DFT results

compound; case; theory; remark; final-state energy on the reaction path, measured from the unreacted neutral dangling bond and isolated H2O [eV]
interfacial Si dangling bond (O₂Si back-bonds) at the Si(111)/SiO2 interface; 1.4 Å into the amorphous SiO2 from interface 1, total charge 0, reaction: Si• + H2O → Si-OH + H; LC-ωPBE; "one path at one site in one model; the bonds that change differ from those named; the released atom ends up bonded, not free; an end point may not be fully relaxed; the path dips below its end; only one step of a longer route, starting from an intermediate; not checked against measurements"; -0.96
unsaturated bond on a Ga atom bonded to three N atoms, close to the interface of SiO2 on GaN(1-100); 0.7 Å into the GaN from interface 2, total charge 0, reaction: Ga• + H2O → Ga-OH + H; r2SCAN+rVV10; "one path at one site in one model; not checked against measurements"; 1.01
dangling bond on an As atom bonded to three Ga, near the HfO2–GaAs(110) interface; 1.2 Å into the GaAs from interface 2, the lower (110) face of GaAs against HfO2, total charge 0, reaction: As• + H2O → As-OH + H; HISS; "one path at one site in one model; the released atom ends up bonded, not free; an end point may not be fully relaxed; the end is hardly a minimum; not checked against measurements"; 1.78